First-principles data

compound	system	method	remark	isotropic hyperfine coupling constant A_iso of the 17O nucleus with the most spin density, charge state -1 [MHz]
Zn on Si's site near the interface of amorphous SiO2 on amorphous InGaZnO4	5.3 Å into the amorphous SiO2 from interface 1, at a site bonded to 4 O	HSE06	one site in one model; this method missed its lab check	-25.5